compound & symmetry & system & functional & remark & result \\
\hline
amorphous HfO2 with 6.7 OH per nm² & - & O atom (bonded to C and Ti) of intact adsorbed Ti(OMe)4, coverage 0.84 per nm² & r2SCAN on r2SCAN+rVV10 geometries & one small patch, and a learned potential made the glass; a bond of the surface opens & Bader charge of O (ground state) -1.12 e; Bader charge of O (with the core hole, counting its charge) -0.68 e; adsorbate's gain of Bader electrons with the core hole (which overstates the charge transfer) 0.26 \\
corundum (Al$_2$O$_3$) & - & Co-on-Al substitution, net magnetization 3 μB (q = -1), 2 μB (q = -2) & r²SCAN & - & mass-weighted displacement ΔQ between the charge states (-1/-2) 1.08 amu^½ Å; largest displacement of an atom between the charge states (-1/-2) 0.07 Å \\
a-InGaZnO (In:Ga:Zn = 2:3:1) & - & In atom (bonded to 5 O at 2.01 to 2.58 Å), pristine, quenched model 8 & LAK on r2SCAN geometries & such values missed their lab check, which had only other elements; a learned potential made the glass & quadrupole coupling C_Q of ¹¹⁵In -285 MHz \\
otherwise H-covered Ge(110) & - & band of the Ge-H stretch of GeH bonded to three Ge (2 modes per cell) beside the reacting site before the step BH3(g) → BH2* + H* (at two bonded surface atoms (bare Ge and bare Ge)), 1.4 nm² cell & rev-vdW-DF2 & - & mean length of the stretching bonds 1.563 Å \\
unsaturated As bond with As, Ga and In back-bonds, one each, near the interface of Al$_2$O$_3$ on As-terminated In$_{0.5}$Ga$_{0.5}$As(001) & - & 1.3 Å into the In0.5Ga0.5As from interface 1, the upper As-terminated (001) face of In0.5Ga0.5As against Al2O3, total charge 0, reaction: As-H → bare As + H on a nearby anion & RPBE & one path at one site in one model; the products have a lower arrangement; not checked against measurements & reverse barrier 0.14 eV; reaction energy (final less initial state) 1.30 eV \\
hexagonal wurtzite Al$_{0.67}$Sc$_{0.33}$N(0001) slab between the Ti-terminated (111) surfaces of two TiN electrodes shorted together & - & 8 cation planes thick, ordered alloy with zigzag chains of the rarer cation, rock-salt TiN strained to fit the film, single domain, with 1/3 O added for each outermost cation at its top interface, polarized away from the top interface, at the interface that the polarization points away from & r2SCAN+rVV10 & not checked against measurements; the electrode is strained by up to 5.6%; an interface reacted; the film reconstructed here & distance from the film's outermost cations to the electrode's first plane 2.41 Å; buckling of the electrode's first plane 0.08 Å; Bader charge of the nearer half of the electrode 11.10 e/nm²; mean Bader charge of the film's outermost N -2.03 e; mean Bader charge of the film's outermost O -1.51 e; greatest height of the film's N beyond its outermost cations 1.09 Å \\
a-InGaZnO (In:Ga:Zn = 1:3:6) & - & Zn atom (bonded to 4 O; to 5 O without the defect; 2.31 Å from the defect) at an O vacancy holding one H (charge +1; as H on metal; the missing O was bonded to 1 Ga and 3 Zn; nearest metals Ga at 1.8 Å, Zn at 2.0 Å, Zn at 2.3 Å, Zn at 2.8 Å and Ga at 3.4 Å) & r²SCAN & not checked against measurements; a learned potential made the glass; without the cell's charged background, about 0.2 eV higher per unit of positive charge; with the core hole its sign may differ & initial-state Zn 1s binding-energy shift (relative to its element's mean in the defect-free film) 0.26 eV; initial-state Zn 1s binding-energy shift (relative to the same atom without the defect) 0.65 eV \\
bare (001) surface of C54-TiSi$_2$ & - & C atom (bonded to H, O and 2 C; one of 4 alike) of intact adsorbed Ti(OiPr)4, surface coverage 0.64 nm⁻² & RPBE ΔSCF on r2SCAN+rVV10 geometries & its lab check passed, but had no case like this; the thin slab distorts; the surface is metastable, as it has a lower form & core-level C 1s binding energy (from the Fermi level, calibrated to one measured line) 286.36 eV \\
Os & P6$_3$/mmc & freestanding 0.65-nm-thick (0001)-oriented thin film, 3 layers of atoms, upper face decorated with ordered hydrogen adatoms at an areal density of 7.7 nm⁻² & PBEsol on rescaled r2SCAN geometries & not checked against measurements & adsorption energy per H atom (against ½ H2, negative if bound, without zero-point energy) -0.61 eV \\
bimolecular gas-phase abstraction step GeH$_3$ + RhF$_6$ → GeH$_3$F + RhF$_5$ & - & - & ωB97M-V//ωB97X-D3(BJ) & this method missed its lab check on transition metals' reaction enthalpies & reaction enthalpy at 298 K -379.6 kJ/mol; Gibbs energy of reaction at 100 °C and 1 bar -389.9 kJ/mol; Gibbs energy of reaction at 200 °C and 1 bar -392.4 kJ/mol; Gibbs energy of reaction at 300 °C and 1 bar -394.9 kJ/mol; Gibbs energy of reaction at 400 °C and 1 bar -397.3 kJ/mol \\
reaction of OH⁻ with Si(C$_6$H$_5$)(OH)$_2$-OSiH$_3$ in water that breaks the Si-O bond (cluster model of a low-k film or silane monolayer) & - & 3 additional explicit water molecules, 1 M etchant, associative mechanism & ωB97M-V/C-PCM//B3LYP-D4 & this method missed its lab check & Gibbs energy barrier at 25 °C (largest rise from the reactants or any minimum reached first) 45.3 kJ/mol; log10 of the Eyring rate per bond in s⁻¹ (25 °C, 1 mol/L of etchant) 4.9 \\
NH2 adsorbed on GaAs(100)-(2×2), ending in As dimers with one H each & - & coverage 0.78 per nm², reacted: NH3 (with H from the surface, unbound) & rev-vdW-DF2//r2SCAN+rVV10 & not checked against measurements; other products may be lower & reactive adsorption energy from the gas (negative if exothermic) -2.18 eV \\
Si$_3$H$_8$* + Cl* → SiH$_3$SiH$_2$SiH$_2$* + HCl* on NbSi$_2$(10$\bar{1}$2) (Si termination, precovered with 9.1 Cl per nm²) & - & supercell area of 1.53 nm² & rev-vdW-DF2 & this method missed its lab check on clean surfaces' barriers; the layer has a lower arrangement that the search missed; the barrier may be too high, as the path starts above the reactants' lowest state; the surface itself rearranges; the search may have missed a lower arrangement of the layer; may include a further rebuilding of the surface; it binds differently on the clean surface & energy of the transition state less that on the clean surface, both relative to the gas 1.83 eV \\
polar orthorhombic ZrO$_2$ (space group Pca2_1) with 6.25% of the cations replaced by La and 6.25% by Ta & - & coherent with the (001) plane of the polar phase at -2% biaxial strain, in its own most stable orientation, one SQS supercell (Zr$_{28}$La$_2$Ta$_2$O$_{64}$) & HSE06 on r2SCAN+rVV10 geometries & not checked against measurements & energy relative to the polar Pca21 film -20.2 meV per formula unit \\
monoclinic ZrO2 & P21/c & Fe on Zr's site, charge -2, spin 2, about C1 symmetry, nucleus: O with 3 Zr at 2.11 to 2.21 Å and 1 Fe at 2.24 Å, 2.24 Å from the atom with the most spin, mean of 2 alike & HSE & - & isotropic ¹⁷O hyperfine coupling a -6.98 MHz; axial ¹⁷O hyperfine coupling b (A∥ = a + 2b) -1.29 MHz; quadrupole coupling eQVzz/h of ¹⁷O -0.68 MHz; field-gradient asymmetry η 0.40; net spin on the atom (in its Voronoi cell) 0.026 electrons; net s spin on the atom (in its PAW sphere) 0.003 electrons \\
reaction Pt(acac)2(g) + 5 H2(g) → Pt(s) + 4 CO(g) + 6 CH4(g) & - & acac: acetylacetonate & RPBE//rev-vdW-DF2 & this method missed its lab check, putting depositions too far uphill & electronic reaction energy -2.89 eV; reaction free energy with each gas at 1 bar (200 °C) -6.00 eV; reaction free energy with each gas at 1 bar (300 °C) -6.70 eV; reaction free energy with each gas at 1 bar (400 °C) -7.37 eV \\
AlGaSeTe$_2$ monolayer (α-In$_2$Se$_3$ type, Te-Al-Se-Ga-Te bottom to top) & - & the polar form is the one with its fourfold metal below, in a form with one fourfold metal, as in the polar form, but sheared, on its own relaxed lattice & r2SCAN+rVV10 & not checked against measurements; the gap closes away from the polar form, so it's sensitive to the k-mesh; the polar form is unstable & energy relative to the polar form -19.67 meV per 5-atom cell \\
Ta & Im-3m & P on Ta's site at the 1/2⟨111⟩ 71° mixed dislocation, Burgers vector 1/2⟨111⟩, line along ⟨111⟩, glide plane (110), one defect per 8.5 Å of line & GGA-PBEsol & - & distance from P to its nearest atom (in the bulk) 2.74 Å; Löwdin charge of P (in the bulk) -0.18 e \\
an O vacancy near the interface of orthorhombic HfO2(100) on amorphous SiO2 & - & 1.8 Å into the orthorhombic HfO2 from interface 2, total charge +1, reaction: H in the O vacancy → the vacancy + H on a nearby anion & HISS & one path at one site in one model; not checked against measurements & forward barrier 2.59 eV; reverse barrier 1.12 eV; reaction energy (final less initial state) 1.47 eV \\
monoclinic P21/c ZrO$_2$ with 6.25% cation-site La doping and 1.56% of O sites vacant for charge compensation & - & coherent with the (001) plane of the polar phase at +3% biaxial strain, in its own most stable orientation, one SQS supercell (Zr$_{30}$La$_2$O$_{63}$) & DFT-LDA & not checked against measurements & energy relative to the polar Pca21 film -73.5 meV per formula unit \\
a-InGaZnO (In:Ga:Zn = 1:4:1) & - & O atom (neighbours Ga at 1.83 Å (which has 4 O), Ga at 1.92 Å (5 O), In at 2.12 Å (6 O); 3.65 Å from the defect) at an O vacancy (charge 0; the missing O was bonded to 1 In and 2 Ga; nearest metals In at 1.2 Å, Ga at 1.6 Å, Ga at 3.2 Å, Ga at 3.3 Å and Ga at 3.4 Å), 1 eV broadening applied, energy calibrant: measured ZnO peak & LAK with a full core hole on r2SCAN geometries & such values missed their lab check; a learned potential made the glass; includes a lasting rearrangement of the glass & onset of the O K-edge absorption (where the cross-section reaches 0.25 Mb) 531.90 eV; centroid of the O K-edge absorption (over 528 to 548 eV) 538.97 eV; peak energy of the O K-edge absorption (1st of 2 peaks) 533.9 eV; peak energy of the O K-edge absorption (2nd of 2 peaks) 540.9 eV \\
V_C near the nitrided SiO$_2$/4H-SiC interface on the polar faces & - & 0.8 Å into the 4H-SiC from interface 2, the C face, (000-1), of 4H-SiC against nitrided SiO2, at a site bonded to 1 O + 3 Si & HISS & one site in one model; shallow levels aren't counted; the defect moves or rebonds away from this site & stable charge with the Fermi level at the VBM of 4H-SiC 2 e; stable charge with the Fermi level at the CBM of 4H-SiC 0.00 e \\
amorphous In-Ga-Zn oxide (In:Ga:Zn = 1:2:1) & - & Ga atom (bonded to 6 O; to 4 O without the defect; 3.70 Å from the defect) at interstitial H (charge -1; as H on metal; nearest metals Ga at 1.6 Å, Zn at 2.2 Å, Zn at 2.6 Å, Ga at 3.1 Å and Ga at 3.2 Å) & HSE06 on r2SCAN geometries & such values missed their lab check; a learned potential made the glass; usually not the lowest form at this charge; includes a lasting rearrangement of the glass & quadrupole coupling C_Q of ⁷¹Ga -30.8 MHz \\
Nb & Im$\bar{3}$m & freestanding 0.7-nm-thick (110)-oriented thin film, thickness: 3 atomic layers, top-side adsorbate: ordered O at 6.4 atoms/nm², temperature: 300 K, transport direction: [001] & RPBE on rescaled r2SCAN geometries & not checked against measurements & ballistic conductance per width (Fermi level shifted by -0.2 eV) 11.0 G₀/nm; ballistic conductance per width (Fermi level shifted by -0.1 eV) 11.4 G₀/nm; ballistic conductance per width (Fermi level shifted by +0.1 eV) 10.5 G₀/nm; ballistic conductance per width (Fermi level shifted by +0.2 eV) 10.3 G₀/nm \\